tetragonal Hf$_2$ZrCo$_3$ in P4/mmm | r2SCAN (remark: doubtful) | elastic constant C44: 76.44 GPa | orbital moment of the most magnetic element: 0.045 μB | Poisson's ratio (Hill average): 0.269 | longitudinal speed of sound in a polycrystal: 4.824 km/s | transverse speed of sound in a polycrystal: 2.711 km/s | elastic Debye temperature: 355.5 K
monoclinic Y$_2$C$_3$N$_6$ in C2/m, +2.4% biaxial strain parallel to (001) | DD-r2SCANH | calculated band gap: 4.4 eV
monoclinic Sr$_2$GeO$_2$Te$_2$ in C2/m, external pressure of 1.5 GPa | PBEsol | hole mass (harmonic mean over directions): 0.333 m_e
UBi2O6 in P-3m1 | r2SCAN | lattice constant a: 3.881 Å | lattice constant c: 9.581 Å | density: 9.990 g/cm³ | mean distance to the nearest neighbour: 2.192 Å